Simulation summary

Σ35 (513)[11-2] symmetric tilt grain boundary in bcc W by r2SCAN meta-GGA (remark: not checked against measurements) => work of separation of the interface 4.97 J/m^2
the Σ27 (552)[1-10] symmetric tilt grain boundary in fcc Ir by r2SCAN meta-GGA (remark: not checked against measurements) => work of separation of the interface 4.46 J/m^2
Σ3 (552)/(112)[1-10] asymmetric tilt grain boundary in fcc Cu by r2SCAN meta-GGA (remark: not checked against measurements) => work of separation of the interface 3.28 J/m^2
the Σ21 (4-21)[11-2] symmetric tilt grain boundary in fcc Al by DFT (PBEsol) (remark: not checked against measurements) => work of separation of the interface 1.82 J/m^2
the Σ83 (119)[1-10] symmetric tilt grain boundary in fluorite NiSi2 by RPBE (remark: not checked against measurements) => work of separation of the interface 1.89 J/m^2